Crystal, Symmetry, System, Theory, Remark, Result
CuZn3InS5 (copper zinc indium sulfide), P1, "Cl substituting for S (Cl_S) (site 2 of 10), 10% Cl", r2SCAN meta-GGA, -, "a-axis lattice constant 6.361 Å; unit-cell edge length b 6.763 Å; c 10.20 Å; ⟨d_NN⟩ (dopant site, 4-fold coordination) 2.637 Å; volumetric strain based on volume per atom 2.573 %"
HfPtGe (hafnium platinum germanide), P-62m, "(10-10) surface plane, 5.8 Å film", r2SCAN meta-GGA, -, work function φ 4.02 eV
CsKCd2Sb2 (cesium potassium cadmium antimonide), P-3m1, "(11-20) surface plane, 4.8 Å film", PET-MAD-S 1.6 (machine-learned potential), -, surface energy γ 0.36 J/m^2
Hf3Zr2S5Se5, Cm, "sheet, 2 layers", TASK, -, computed smallest valence-to-conduction band gap at the same k-point 1.475 eV
MgGa2SnAs4 (magnesium gallium tin arsenide), I-42m, "Cd substituting for Ga (Cd_Ga), 1 in 10", TASK, -, computed max. energy gap near E_F 1.370 eV; computed highest occupied to lowest unoccupied eigenvalue gap 0.000 eV
MgNiO3 (magnesium nickel oxide), R-3, "(0001) surface plane, 9.0 Å film", HISS, -, computed electronic band gap 3.93 eV
La2SnI2, R-3m, "Sr substituting for La, 1 in 14", r2SCAN+D3(BJ), -, energy of substitution 0.58 eV
intermetallic Hf2VZn, P4/mmm, -, r2SCAN meta-GGA, -, computed electronic band gap 0.00 eV
K2Pb2Ge2O7, P-3, -, r2SCAN meta-GGA, -, computed electronic band gap 3.46 eV
intermetallic YNiAl5, P4/mmm, "Hf substituting for Y (Hf_Y), 1 in 4", DFT (PBEsol), -, energy of substitution 0.28 eV
intermetallic Sr5Sn2 (0 0 1), C2/c, 8.4 Å film, vdW-DF-C09, doubtful: it includes the strain energy of another functional's geometry, surface energy γ 0.82 J/m^2
intermetallic Y2Ni2Sn, -, "(100) film, about 7 Å thick (on the ordered crystal's own axes), with Pt for the outermost Ni", BEEF-vdW, -, N(E) within ~0.2 eV of E_F 0.636 states/eV per atom
BaPdGeSi2, I4mm, -, r2SCAN meta-GGA, -, N(E) within ~0.2 eV of E_F 0.345 states/eV per atom
Al8P7As, Amm2, "Pb substituting for Al (Pb_Al) (site 6 of 6), 1 in 16", HSE06 hybrid DFT, -, computed max. energy gap near E_F 1.254 eV; computed highest occupied to lowest unoccupied eigenvalue gap 0.000 eV
intermetallic LaIrGa3, I4mm, -, PET-OMat-S (machine-learned potential), -, formation energy from the elements -0.67 eV atom⁻¹
NiPtAl, Pnma, -, r2SCAN meta-GGA, -, atomic volume 13.1 A^3/atom
intermetallic ZrAgAl (0 1 0), Cmcm, 8.0 Å film, DFT (PBEsol), -, surface energy γ 1.59 J/m^2
intermetallic BaPd2Zn2, Fmmm, -, HSE06 hybrid DFT, -, computed electronic band gap 0.00 eV
cesium copper tribromide, I4/mmm, "neutral Br vacancy defect (v_Br) (site 2 of 2), 30-atom cell, from the pure elements", DFT-LDA, doubtful: it includes the strain energy of another functional's geometry, E_f 1.27 eV
Fr2Na3I5 (francium sodium iodide), C2/m, "(0 1 0) surface plane, 4.9 Å film", HSE06 hybrid DFT, -, ionization potential 5.94 eV
HfSn2S2Te3Se, P1, -, TM, doubtful: it includes the strain energy of another functional's geometry, formation energy from the elements -0.54 eV atom⁻¹
HfTi3Al2C2, P3m1, "neutral Ti vacancy (site 1 of 3), 32-atom cell", r2SCAN meta-GGA, -, N(E) within ~0.4 eV of E_F 0.509 states/eV per atom
strontium orthosilicate (0 0 1), Fddd, 16.1 Å film, HSE06 hybrid DFT, -, computed electronic band gap 4.98 eV
Co7Ge3Si, P3m1, -, DFT (PBEsol), -, N(E) within ~0.4 eV of E_F 1.170 states/eV per atom; spin polarisation near the Fermi level -23.34 %; largest local spin magnetic moment μ_spin 0.968 μ_B